According to r2SCAN+rVV10, a surface Ir atom (bonded to 9 Ir, and to Cl of the adsorbate; 1.2 Å below the adsorbate-free surface's top heavy atom; one of 3 alike) beside reacted GeCl4 (split into ClGe (on Ir) and 3 × Cl (on Ir)) on (2×2)-O_fcc/Ir(111) at θ_O = 0.25 (coverage 0.98 per nm²) (remark: other products may be lower) has a shortest Ir–Ir bond of 2.69 angstrom, a longest Ir–Ir bond length of 2.74 angstrom and an Ir(surface)-Cl(adsorbate) bond distance of 2.31 angstrom.